- α-quartz SiO₂ (P3₂21), complex of a substitutional As impurity at the Si site and F at an interstitial site (As_Si–Fᵢ), charge -1, spin 1/2, about C1 symmetry, nucleus: O with 1 Si at 1.59 Å and 1 As at 1.85 Å, 1.85 Å from the atom with the most spin: r²SCAN on HSE06 geometries (remark: this charge is never the stable one; the sign means little, as η is near 1) e²qQ/h for ¹⁷O -5.33 MHz
- baddeleyite-type HfO₂, substitutional Ni impurity at the Hf site (Ni_Hf), charge -1, spin 1/2, about C1 symmetry, nucleus: O with 3 Hf at 2.13 to 2.30 Å and 1 Ni at 2.22 Å, 2.22 Å from the atom with the most spin: r²SCAN on HSE06 geometries (remark: the ground state is unsure) e²qQ/h for ¹⁷O -2.56 MHz, local spin population from Voronoi analysis -0.012 electrons
- θ-Al₂O₃ (C2/m), O vacancy defect (Vac_O), charge +1, spin 1/2, on the O site with 3 Al at a mean 1.83 Å, about Cs symmetry, nucleus: O with 4 Al at 1.77 to 1.99 Å, 1.77 Å from the atom with the most spin: r²SCAN on HSE06 geometries (remark: this charge is never the stable one) e²qQ/h for ¹⁷O -1.11 MHz, local spin population from Voronoi analysis 0.017 electrons